First-principles data

Ni₆ZnIn in P4/mmm; DFT-r2SCAN; 5p orbital population per In atom (occupied states) 2.6; mean energy of the filled indium 5p states measured from the Fermi level -4.15 eV
La₂Au₄AlGe₃ in P4̄m2; DFT-r2SCAN; 3p orbital population per Al atom (occupied states) 2.2; mean energy of the filled aluminum 3p states measured from the Fermi level -3.56 eV; 4s orbital population per Ge atom (occupied states) 1.5; mean energy of the filled germanium 4s states measured from the Fermi level -8.94 eV; 4p orbital population per Ge atom (occupied states) 3.0; mean energy of the filled germanium 4p states measured from the Fermi level -3.53 eV
Li₃Pb₂Cl₇ in Cmc2₁; r²SCAN+rVV10; 6s orbital population per Pb atom (occupied states) 2.0; mean energy of the filled lead 6s states measured from the valence band edge -5.82 eV; 6p orbital population per Pb atom (occupied states) 1.3; 3p orbital population per Cl atom (occupied states) 5.6; mean energy of the filled chlorine 3p states measured from the valence band edge -1.83 eV
Ba₂CaSe₃ in P3̄m1; r²SCAN+rVV10; 5p orbital population per Ba atom (occupied states) 6.0; mean energy of the filled barium 5p states measured from the valence band edge -12.01 eV; 4p orbital population per Se atom (occupied states) 5.4; mean energy of the filled selenium 4p states measured from the valence band edge -1.09 eV
RaAu2F8 in I-4; DFT-r2SCAN; 5d orbital population per Au atom (occupied states) 8.6; mean energy of the filled gold 5d states measured from the valence band edge -2.51 eV; 2p orbital population per F atom (occupied states) 5.6; mean energy of the filled fluorine 2p states measured from the valence band edge -2.53 eV
La₅O₄(TeO₃)₂Cl₃ in C2/m; DFT-r2SCAN; 5p orbital population per Te atom (occupied states) 1.9; mean energy of the filled tellurium 5p states measured from the valence band edge -4.12 eV; 3p orbital population per Cl atom (occupied states) 5.5; mean energy of the filled chlorine 3p states measured from the valence band edge -1.46 eV; 2p orbital population per O atom (occupied states) 4.8; mean energy of the filled oxygen 2p states measured from the valence band edge -1.79 eV
C20H20Cl4CuN14 in P-1; r²SCAN+rVV10; 3d orbital population per Cu atom (occupied states) 9.3; mean energy of the filled copper 3d states measured from the valence band edge -2.25 eV; 2p orbital population per C atom (occupied states) 2.6; mean energy of the filled carbon 2p states measured from the valence band edge -5.64 eV; 2p orbital population per N atom (occupied states) 3.3; mean energy of the filled nitrogen 2p states measured from the valence band edge -4.77 eV
TiAgSn in P6₃/mmc; DFT-r2SCAN; 3d orbital population per Ti atom (occupied states) 3.0; mean energy of the filled titanium 3d states measured from the Fermi level -1.42 eV; 4d orbital population per Ag atom (occupied states) 9.7; mean energy of the filled silver 4d states measured from the Fermi level -5.89 eV; 5s orbital population per Sn atom (occupied states) 1.5; mean energy of the filled tin 5s states measured from the Fermi level -8.36 eV
FrCuInF₆ in Imma; DFT-r2SCAN; 2p orbital population per F atom (occupied states) 5.6; mean energy of the filled fluorine 2p states measured from the valence band edge -4.23 eV
BaZnH₄ in I4₁/amd; DFT-r2SCAN; 5p orbital population per Ba atom (occupied states) 6.0; mean energy of the filled barium 5p states measured from the valence band edge -12.26 eV; 3d orbital population per Zn atom (occupied states) 10; mean energy of the filled zinc 3d states measured from the valence band edge -5.73 eV; 1s orbital population per H atom (occupied states) 1.6; mean energy of the filled hydrogen 1s states measured from the valence band edge -2.36 eV
Sr₅Np₅O₁₉ in P1; r²SCAN+U; 6d orbital population per Np atom (occupied states) 1.6; mean energy of the filled neptunium 6d states measured from the valence band edge -3.88 eV; 5f orbital population per Np atom (occupied states) 3.6; mean energy of the filled neptunium 5f states measured from the valence band edge -1.82 eV; 2p orbital population per O atom (occupied states) 4.7; mean energy of the filled oxygen 2p states measured from the valence band edge -2.80 eV
C₁₂H₈AgAsF₆N₄S in P1̄; r²SCAN+rVV10; 4d orbital population per Ag atom (occupied states) 9.8; mean energy of the filled silver 4d states measured from the valence band edge -2.17 eV; 2p orbital population per C atom (occupied states) 2.6; mean energy of the filled carbon 2p states measured from the valence band edge -5.82 eV; 4s orbital population per As atom (occupied states) 0.6; mean energy of the filled arsenic 4s states measured from the valence band edge -12.25 eV
Ca₃AgO₄ in Pm3̄m; DFT-r2SCAN; 4d orbital population per Ag atom (occupied states) 9.6; mean energy of the filled silver 4d states measured from the Fermi level -3.57 eV; 2p orbital population per O atom (occupied states) 5.3; mean energy of the filled oxygen 2p states measured from the Fermi level -2.32 eV
LiAg₂CuCl₄ in Pmn2₁; DFT-r2SCAN; 4d orbital population per Ag atom (occupied states) 9.9; mean energy of the filled silver 4d states measured from the valence band edge -3.00 eV; 3d orbital population per Cu atom (occupied states) 9.9; mean energy of the filled copper 3d states measured from the valence band edge -0.40 eV; 3p orbital population per Cl atom (occupied states) 5.6; mean energy of the filled chlorine 3p states measured from the valence band edge -4.32 eV
K₅PdO₂I in P4/mmm; r²SCAN+rVV10; 3p orbital population per K atom (occupied states) 5.9; mean energy of the filled potassium 3p states measured from the valence band edge -14.68 eV; 4d orbital population per Pd atom (occupied states) 9.2; mean energy of the filled palladium 4d states measured from the valence band edge -1.55 eV; 2p orbital population per O atom (occupied states) 5.3; mean energy of the filled oxygen 2p states measured from the valence band edge -2.05 eV
AgZn₄ in Immm; DFT-r2SCAN; 4d orbital population per Ag atom (occupied states) 9.9; mean energy of the filled silver 4d states measured from the Fermi level -5.62 eV; 3d orbital population per Zn atom (occupied states) 10; mean energy of the filled zinc 3d states measured from the Fermi level -7.89 eV
V₄FeRh in P4/mmm; DFT-r2SCAN; 3d orbital population per V atom (occupied states) 3.9; mean energy of the filled vanadium 3d states measured from the Fermi level -1.95 eV; 3d orbital population per Fe atom (occupied states) 6.7; mean energy of the filled iron 3d states measured from the Fermi level -2.94 eV; 4d orbital population per Rh atom (occupied states) 8.3; mean energy of the filled rhodium 4d states measured from the Fermi level -3.75 eV
CsMnP₆O₁₈ in P1̄; r²SCAN+U; 5p orbital population per Cs atom (occupied states) 6.0; mean energy of the filled cesium 5p states measured from the valence band edge -4.88 eV; 3d orbital population per Mn atom (occupied states) 4.7; mean energy of the filled manganese 3d states measured from the valence band edge -4.79 eV; 3p orbital population per P atom (occupied states) 1.1; mean energy of the filled phosphorus 3p states measured from the valence band edge -5.95 eV
Tm₂Mo₂C₃ in C2/m; DFT-r2SCAN; 5d orbital population per Tm atom (occupied states) 2.0; 4d orbital population per Mo atom (occupied states) 5.0; mean energy of the filled molybdenum 4d states measured from the Fermi level -3.38 eV; 2p orbital population per C atom (occupied states) 3.2; mean energy of the filled carbon 2p states measured from the Fermi level -3.73 eV
ScHfPdCu in F4̄3m; DFT-r2SCAN; 3d orbital population per Sc atom (occupied states) 1.8; mean energy of the filled scandium 3d states measured from the Fermi level -2.36 eV; 5d orbital population per Hf atom (occupied states) 3.1; mean energy of the filled hafnium 5d states measured from the Fermi level -2.45 eV; 4d orbital population per Pd atom (occupied states) 9.2; mean energy of the filled palladium 4d states measured from the Fermi level -4.05 eV
C₉H₁₈F₃O₃STe₂ in P1̄; r²SCAN+rVV10; 2p orbital population per F atom (occupied states) 5.1; mean energy of the filled fluorine 2p states measured from the valence band edge -6.86 eV
Ir5Pt in P4/mmm; DFT-r2SCAN; 5d orbital population per Ir atom (occupied states) 7.8; mean energy of the filled iridium 5d states measured from the Fermi level -3.95 eV; 5d orbital population per Pt atom (occupied states) 8.9; mean energy of the filled platinum 5d states measured from the Fermi level -4.10 eV
La₃AuN in Cmcm; r²SCAN+rVV10; 2p orbital population per N atom (occupied states) 3.9; mean energy of the filled nitrogen 2p states measured from the Fermi level -2.96 eV
Sc₂CoIr₅B₂ in P4/mbm; DFT-r2SCAN; 3d orbital population per Sc atom (occupied states) 1.8; mean energy of the filled scandium 3d states measured from the Fermi level -3.16 eV; 3d orbital population per Co atom (occupied states) 7.5; mean energy of the filled cobalt 3d states measured from the Fermi level -3.13 eV; 5d orbital population per Ir atom (occupied states) 7.9; mean energy of the filled iridium 5d states measured from the Fermi level -3.66 eV